DFT results

When interstitial O near the a-HfO2/a-In3GaZn2O8 interface (charge-dependent bonding (0: 2 Hf + 1 O, -2: 3 Hf), 5.1 Å within a-HfO2 from interface 1) is calculated with DFT (r2SCAN) (remark: one site in one model; shallow levels aren't counted; includes a wider rearrangement of the stack), the stable charge state q at E_F = E_V (amorphous In3GaZn2O8) is 0.00 e and the equilibrium charge state at E_F = E_C in a-In3GaZn2O8 is -2 e.